Computed values

Within r²SCAN, rhombohedral Ba8Mn2As2O7 (R-3m) is found to have a density ρ of 5.82 g cm⁻³, an energy relative to competing phases of 66 meV per atom, a cohesive energy of 4.78 eV/atom and a density of states at the Fermi energy of 0.11 per eV per atom. scheelite-type RbIO4 was studied in r2SCAN+rVV10, where its E_form equals -0.80 eV/atom. rhombohedral SrPbTi2O6 (R3) was studied in r²SCAN, where its volume equals 12.2 Å^3/atom. Within GGA-PBE, tetragonal Mn3Pt2 (I4/mmm) is found to have a volume of 14.2 Å^3/atom.